Simulation summary

Q: What does Boltzmann equation in PET-MAD, on a structure that the potential relaxed and DFT didn't give for monoclinic ordered InAs0.6P0.4 (C2) (temperature: 300)?
A: The average phonon thermal conductivity at 300 K from Boltzmann transport with an ML potential is 28.65 W/(m·K), the BTE-calculated κ_latt in the direction of easiest heat flow at 300 K (ML interatomic potential) is 31.12 W/(m·K), the lattice thermal conductivity along the least conductive direction at 300 K (BTE, machine-learned potential) is 25.19 W/(m·K), the κ_L anisotropy (max/min) at 300 K from the phonon BTE with an ML potential is 1.23, the MLIP-BTE average κ_lat at 300 K with no isotope scattering is 28.70 W/(m·K) and the mean ratio of phonon linewidth to phonon frequency at 300 K from the Boltzmann equation with MLIP force constants is 1.05 %.